DFT results

* LiSiBO4 (P1): DFT (r2SCAN) formation energy from the elements -2.77 eV per atom
* MgTiTe2 (P-3m1): DFT (r2SCAN) formation energy from the elements -0.85 eV per atom
* Li<sub>5</sub>AgAs<sub>2</sub> (R3m): r2SCAN+rVV10 formation energy from the elements -0.65 eV per atom
* SrCO<sub>3</sub> (R3m): DFT (r2SCAN) formation energy from the elements -2.43 eV per atom [expt.: SrCO3 (strontianite, Pnma): formation enthalpy -1218 kJ/mol, or -2.525 eV/atom (298 K)]
* Rb<sub>3</sub>Bi<sub>2</sub>Br<sub>9</sub> (C2): r2SCAN+rVV10 formation energy from the elements -1.32 eV per atom
* Zr4Pt3Be2Si3 (Pm): DFT (r2SCAN) formation energy from the elements -0.99 eV per atom
* ScCoB<sub>2</sub> (Pnma): DFT-PBE formation energy from the elements -0.69 eV per atom
* NaNbV<sub>2</sub>O<sub>8</sub> (Pmn2<sub>1</sub>): r2SCAN+rVV10 formation energy from the elements -2.62 eV per atom
* SrHfF<sub>6</sub> (Fm-3m): DFT (r2SCAN) formation energy from the elements -4.13 eV per atom
* Ti<sub>2</sub>RuCu (Fm-3m): DFT (r2SCAN) formation energy from the elements -0.40 eV per atom
* Li<sub>7</sub>Pb<sub>2</sub> (P-3m1): DFT-PBE formation energy from the elements -0.32 eV per atom
* CrPt<sub>3</sub> (Pm-3n): DFT-PBE formation energy from the elements 0.05 eV per atom
* SrMn2Si2 (I4/mmm): DFT (r2SCAN) formation energy from the elements -0.46 eV per atom
* CrVO<sub>3</sub> (P2/c): r2SCAN+U formation energy from the elements -2.44 eV per atom
* BaWON<sub>2</sub> (Pc): DFT (r2SCAN) formation energy from the elements -1.56 eV per atom
* RbPF<sub>6</sub> (R-3): DFT-PBE formation energy from the elements -2.78 eV per atom
* EuOI (P4/nmm): r2SCAN+rVV10 formation energy from the elements -2.54 eV per atom
* NaTl2ScF6 (Fm-3m): DFT (r2SCAN) formation energy from the elements -3.12 eV per atom
* NaAl(AsO4)F (C2/c): DFT (r2SCAN) formation energy from the elements -2.45 eV per atom
* DyPdPtIn (P4/nmm): DFT-PBE formation energy from the elements -0.87 eV per atom
* Rb2MgCrF6 (I4/mmm): r2SCAN+U formation energy from the elements -3.21 eV per atom
* LuIrGe (Pnma): DFT-PBE formation energy from the elements -0.91 eV per atom
* Cs<sub>2</sub>HgSnPo<sub>4</sub> (C2): r2SCAN+rVV10 formation energy from the elements -0.56 eV per atom
* Na<sub>2</sub>V<sub>2</sub>As<sub>2</sub>O (I4/mmm): DFT (r2SCAN) formation energy from the elements -1.15 eV per atom